Computed values

Ir2CuKS4 (P-3m1) was studied in r²SCAN, where its ρ_calc equals 6.63 g cm⁻³, its energy relative to the most stable decomposition products equals 34 meV/atom and its E_coh per atom equals 4.47 eV atom⁻¹.
Within r²SCAN, GaRhSiO5 (Pnnm) is found to have a ρ_calc of 4.95 g cm⁻³, an energy relative to the most stable decomposition products of 63 meV/atom and an E_coh per atom of 5.40 eV atom⁻¹.
Be2GeSiBN5 (C2) was studied in r²SCAN, where its ρ_calc equals 4.08 g cm⁻³, its energy relative to the most stable decomposition products equals 102 meV/atom and its E_coh per atom equals 5.67 eV atom⁻¹.
Mg14ScY (Cm) was studied in r²SCAN, where its ρ_calc equals 2.09 g cm⁻³, its energy relative to the most stable decomposition products equals 28 meV/atom, its E_coh per atom equals 2.01 eV atom⁻¹ and its N(EF) equals 0.52 per eV per atom.
Within r²SCAN, Pa4PmNd3O16 (P-4m2) is found to have a ρ_calc of 8.94 g cm⁻³ and an energy relative to the most stable decomposition products of 22 meV/atom.
NbMn2YO6 (R3) was studied in r²SCAN, where its ρ_calc equals 5.25 g cm⁻³, its energy relative to the most stable decomposition products equals 72 meV/atom and its E_coh per atom equals 6.18 eV atom⁻¹.
Al2BiLaO6 (R3) was studied in r²SCAN, where its ρ_calc equals 7.56 g cm⁻³, its energy relative to the most stable decomposition products equals 33 meV/atom and its E_coh per atom equals 5.97 eV atom⁻¹.
Within r²SCAN, KPa2ScP4 (R-3m) is found to have a ρ_calc of 5.82 g cm⁻³, an energy relative to the most stable decomposition products of 42 meV/atom, an E_coh per atom of 5.18 eV atom⁻¹ and a N(EF) of 0.50 per eV per atom.
U2Sr4O9 (P2_1/c) was studied in r2SCAN+U, where its ρ_calc equals 6.70 g cm⁻³ and its energy relative to the most stable decomposition products equals -44 meV/atom.
TaBiSrBaO6 (Pc) was studied in r²SCAN, where its ρ_calc equals 7.71 g cm⁻³, its energy relative to the most stable decomposition products equals 33 meV/atom and its E_coh per atom equals 5.87 eV atom⁻¹.
Within r²SCAN, CdCeF6 (R-3) is found to have a ρ_calc of 3.71 g cm⁻³, an energy relative to the most stable decomposition products of 56 meV/atom and an E_coh per atom of 4.66 eV atom⁻¹.
Within r²SCAN, LiCuGaAlS4 (I-4) is found to have a ρ_calc of 3.22 g cm⁻³, an energy relative to the most stable decomposition products of 13 meV/atom and an E_coh per atom of 4.05 eV atom⁻¹.
Within r²SCAN, AlMg2CuS4 (Pmn2_1) is found to have a ρ_calc of 2.71 g cm⁻³, an energy relative to the most stable decomposition products of 26 meV/atom and an E_coh per atom of 4.14 eV atom⁻¹.
Within r²SCAN, Zr2YLi7N6 (P-31m) is found to have a ρ_calc of 4.19 g cm⁻³, an energy relative to the most stable decomposition products of 62 meV/atom and an E_coh per atom of 4.57 eV atom⁻¹.
PdH2TeO6 (P1) was studied in r2SCAN+rVV10, where its ρ_calc equals 5.25 g cm⁻³, its energy relative to the most stable decomposition products equals 58 meV/atom and its E_coh per atom equals 3.69 eV atom⁻¹.
Within r²SCAN, MgSiN2 (R-3m) is found to have a ρ_calc of 3.98 g cm⁻³, an energy relative to the most stable decomposition products of 291 meV/atom and an E_coh per atom of 5.07 eV atom⁻¹. As measured, MgSiN2 (Pna21) has a density of 3140 kg/m³ (ceramic, 300 K).